According to SevenNet-l3i5 (machine-learned potential), ZrVP (I4/mmm) has an energy of formation of -1.14 eV/atom.